{"compound": "Si0.5Ge0.5(100)-(2×1):Cl surface (one Cl on each dimer atom) with 13.1 O per nm² then adsorbed", "system": "reaction 1/2 O2(g) → O(surface), 1.23 nm² supercell", "method": "rev-vdW-DF2//r2SCAN+rVV10", "remark": "r2SCAN+rVV10 missed its lab check on metals; a rebuilt layer, which a real surface needn't reach; one random arrangement of the alloy", "mean reaction energy between zero coverage and this coverage [eV]": -3.71, "average ΔE of reaction over the coverage range from 6.5 per nm² to the present coverage [eV]": -3.69}
{"compound": "H-terminated Si(111) (one H per top Si atom) with 10.4 H per nm² additionally adsorbed", "system": "reaction 1/2 H2(g) → H(surface), 1.15 nm² supercell", "method": "rev-vdW-DF2//r2SCAN+rVV10", "remark": "r2SCAN+rVV10 missed its lab check on metals; a rebuilt layer, which a real surface needn't reach", "mean reaction energy between zero coverage and this coverage [eV]": 0.12, "average ΔE of reaction over the coverage range from 6.9 per nm² to the present coverage [eV]": 0.08}
{"compound": "initially bare W(110), after adsorbing 14.2 F per nm²", "system": "reaction F(g) → F(surface), 0.85 nm² cell", "method": "RPBE//r2SCAN+rVV10", "remark": "r2SCAN+rVV10 missed its lab check", "mean reaction energy between zero coverage and this coverage [eV]": -4.40}
{"compound": "initially bare RuAl(110), after adsorbing 12.0 O per nm²", "system": "reaction 1/2 O2(g) → O(surface), 1.00 nm² cell", "method": "r2SCAN+rVV10", "remark": "this method missed its lab check; a rebuilt layer, which a real surface needn't reach; r2SCAN+rVV10's magnetism here may be an artefact; this coverage is unstable against its neighbours, or a lower structure was missed", "mean reaction energy between zero coverage and this coverage [eV]": -3.69, "average ΔE of reaction over the coverage range from 8.0 per nm² to the present coverage [eV]": -3.56}
{"compound": "InP (110) surface, bare before adsorption, with 4.1 × 10¹⁴ Cl atoms/cm² adsorbed", "system": "reaction Cl(g) → Cl(surface), 1.47 nm² supercell", "method": "RPBE//r2SCAN+rVV10", "remark": "r2SCAN+rVV10 missed its lab check on metals; a rebuilt layer, which a real surface needn't reach", "mean reaction energy between zero coverage and this coverage [eV]": -2.88}
{"compound": "S adsorbed on clean Mo(110), coverage 10.7 nm⁻²", "system": "reaction 1/2 S2(g) → S(surface), 0.84 nm² supercell", "method": "RPBE//r2SCAN+rVV10", "remark": "r2SCAN+rVV10 missed its lab check", "mean reaction energy between zero coverage and this coverage [eV]": -2.52, "average ΔE of reaction over the coverage range from 7.2 per nm² to the present coverage [eV]": -1.33}
{"compound": "(0001)-oriented α-phase Al2O3 (initially adsorbate-free) with 2 F substituted per O removed, at 7.3 O removed per nm²", "system": "reaction O(surface) + 2 HF(g) → 2 F(surface) + H2O(g), 1.37 nm² supercell", "method": "rev-vdW-DF2//r2SCAN+rVV10", "remark": "not checked against measurements; a rebuilt layer, which a real surface needn't reach", "mean reaction energy between zero coverage and this coverage [eV]": -2.15, "average ΔE of reaction over the coverage range from 5.1 per nm² to the present coverage [eV]": -1.49}
{"compound": "Br adsorbed on clean Al(111), coverage 1.2 nm⁻²", "system": "reaction Br(g) → Br(surface), 0.83 nm² supercell", "method": "rev-vdW-DF2//r2SCAN+rVV10", "remark": "r2SCAN+rVV10 missed its lab check", "mean reaction energy between zero coverage and this coverage [eV]": -3.05}
{"compound": "O adsorbed on clean Cu(111), coverage 18.2 nm⁻²", "system": "reaction O(g) → O(surface), 0.66 nm² supercell", "method": "r2SCAN+rVV10", "remark": "this method missed its lab check; a rebuilt layer, which a real surface needn't reach; r2SCAN+rVV10's magnetism here may be an artefact", "mean reaction energy between zero coverage and this coverage [eV]": -4.38}
{"compound": "Cl adsorbed on clean Ni(111), coverage 4.8 nm⁻²", "system": "reaction 1/2 Cl2(g) → Cl(surface), 0.62 nm² supercell", "method": "r2SCAN+rVV10", "remark": "this method missed its lab check; its electronic state is in doubt", "mean reaction energy between zero coverage and this coverage [eV]": -2.58, "average ΔE of reaction over the coverage range from 1.6 per nm² to the present coverage [eV]": -2.59}
{"compound": "clean C(100)-(2×1) surface of diamond, with symmetric dimers, after uptake of 15.8 H atoms/nm²", "system": "reaction 1/2 H2(g) → H(surface), 1.01 nm² supercell", "method": "RPBE//r2SCAN+rVV10", "remark": "r2SCAN+rVV10 missed its lab check on metals; r2SCAN+rVV10's magnetism here may be an artefact", "mean reaction energy between zero coverage and this coverage [eV]": -1.79, "average ΔE of reaction over the coverage range from 11.9 per nm² to the present coverage [eV]": -1.71}
{"compound": "Cl adsorbed on clean Pt(111), coverage 7.5 nm⁻²", "system": "reaction HCl(g) → Cl(surface) + 1/2 H2(g), 0.80 nm² supercell", "method": "RPBE//r2SCAN+rVV10", "remark": "r2SCAN+rVV10 missed its lab check; r2SCAN+rVV10's magnetism here may be an artefact", "mean reaction energy between zero coverage and this coverage [eV]": 0.17}
{"compound": "α-MoO3(010) (initially bare) at a coverage of 5.4 HF/nm²", "system": "reaction HF(g) → HF(surface, split or whole), 1.29 nm² supercell", "method": "rev-vdW-DF2//r2SCAN+rVV10", "remark": "not checked against measurements; a rebuilt layer, which a real surface needn't reach; the slab may be too thin", "mean reaction energy between zero coverage and this coverage [eV]": -0.44, "average ΔE of reaction over the coverage range from 3.1 per nm² to the present coverage [eV]": -0.54}
{"compound": "amorphous HfO2 with 6.7 OH/nm² after adsorption of 6.7 HCl/nm²", "system": "reaction HCl(g) → HCl(surface, split or whole), 1.20 nm² supercell", "method": "RPA@PBEsol//r2SCAN+rVV10", "remark": "not checked against measurements; a rebuilt layer, which a real surface needn't reach; one patch of a glass that a learned potential made", "mean reaction energy between zero coverage and this coverage [eV]": -0.90}
{"compound": "initially bare cubic TaN(100), after replacing 2.6 N per nm² by O", "system": "reaction N(surface) + H2O(g) + 1/2 H2(g) → O(surface) + NH3(g), 0.77 nm² supercell", "method": "RPBE//r2SCAN+rVV10", "remark": "not checked against measurements; a rebuilt layer, which a real surface needn't reach; r2SCAN+rVV10's magnetism here may be an artefact; the starting surface has a lower form", "mean reaction energy between zero coverage and this coverage [eV]": -1.68, "average ΔE of reaction over the coverage range from 1.3 per nm² to the present coverage [eV]": -1.85}
{"compound": "rearranged model of OH-containing a-InGaZnO4 with HF adsorbed at an areal density of 6.9 nm⁻²", "system": "reaction HF(g) → HF(surface, split or whole), 1.16 nm² supercell", "method": "rev-vdW-DF2//r2SCAN+rVV10", "remark": "not checked against measurements; a rebuilt layer, which a real surface needn't reach; one patch of a glass that a learned potential made", "mean reaction energy between zero coverage and this coverage [eV]": -1.10, "average ΔE of reaction over the coverage range from 5.2 per nm² to the present coverage [eV]": -0.96}